Simulation summary

When Ba3In2PuO9 (space group P-3m1) is calculated with r²SCAN, the hole effective mass in the ab plane is 11 mₑ.